Calculated properties

amorphous InGaO_x (In/Ga = 3/1), O atom (bonded to 2 In and 1 Ga; to 3 In and 1 Ga without the defect; 2.78 Å from the defect) at interstitial H (charge -1; as H on metal; nearest metals In at 1.8 Å, In at 2.0 Å, Ga at 3.3 Å, Ga at 3.4 Å and Ga at 3.5 Å) / r²SCAN (remark: not checked against measurements; a learned potential made the glass; usually not the lowest form at this charge; includes a lasting rearrangement of the glass; without the cell's charged background, about 0.2 eV higher per unit of positive charge; with the core hole its sign may differ) / ΔE<sub>B</sub>(O 1s, initial state) with respect to the pristine-film O average: -0.13 eV / O 1s binding energy shift without final-state effects, relative to the same atom in the absence of the defect: -0.33 eV
InGaZnO<sub>4</sub> (amorphous, low density, 5.24 g/cm³), O atom (bonded to 1 In and 3 Zn; 3.14 Å from the defect) at an O vacancy holding one H (charge +1; as H on metal; the missing O was bonded to 2 In and 2 Zn; nearest metals Zn at 1.7 Å, In at 2.3 Å, Zn at 2.4 Å, In at 2.8 Å and Zn at 4.3 Å) / r²SCAN (remark: not checked against measurements; a learned potential made the glass; includes a lasting rearrangement of the glass; without the cell's charged background, about 0.2 eV higher per unit of positive charge; with the core hole its sign may differ) / ΔE<sub>B</sub>(O 1s, initial state) with respect to the pristine-film O average: 0.54 eV / O 1s binding energy shift without final-state effects, relative to the same atom in the absence of the defect: -0.25 eV
amorphous oxide with a metal composition of In:Ga:Zn = 2:2:1, O atom (bonded to 3 Ga; 3.85 Å from the defect) at interstitial H (charge -1; as a hydroxyl; nearest metals Ga at 2.3 Å, In at 2.5 Å, In at 2.7 Å, In at 2.9 Å and Zn at 3.2 Å) / r²SCAN (remark: not checked against measurements; a learned potential made the glass; metals trap two of the electrons, and in HSE06 such forms are almost never as stable as charge +1; without the cell's charged background, about 0.2 eV higher per unit of positive charge; with the core hole its sign may differ) / ΔE<sub>B</sub>(O 1s, initial state) with respect to the pristine-film O average: 0.75 eV / O 1s binding energy shift without final-state effects, relative to the same atom in the absence of the defect: -0.02 eV
amorphous oxide with a metal composition of In:Ga:Zn = 4:2:3, O atom (bonded to 1 In, 1 Ga and 2 Zn; 2.94 Å from the defect) at an O vacancy holding one H (charge +1; as H on metal; the missing O was bonded to 1 In, 1 Ga and 1 Zn; nearest metals Ga at 1.8 Å, In at 2.1 Å, Zn at 2.4 Å, In at 3.2 Å and Zn at 3.3 Å) / r²SCAN (remark: not checked against measurements; a learned potential made the glass; without the cell's charged background, about 0.2 eV higher per unit of positive charge; with the core hole its sign may differ) / ΔE<sub>B</sub>(O 1s, initial state) with respect to the pristine-film O average: 0.55 eV / O 1s binding energy shift without final-state effects, relative to the same atom in the absence of the defect: 0.08 eV